- monoclinic HfO₂ in P2₁/c, substitutional Ba impurity at the Hf site complexed with a substitutional N impurity at the O site, charge +2, spin 1/2, on the O site with 3 Hf at a mean 2.08 Å, about C1 symmetry, nucleus: Hf with 7 O at 2.06 to 2.23 Å and 1 N at 2.67 Å, 2.67 Å from the atom with the most spin: HSE06 (remark: the isotropic part lacks core polarization) ¹⁷⁷Hf HFC principal value Aii (lowest in magnitude) 7.00 MHz, principal component of A(¹⁷⁷Hf) with the second-largest magnitude 7.70 MHz, ¹⁷⁷Hf HFC principal value Aii (greatest in magnitude) 13.9 MHz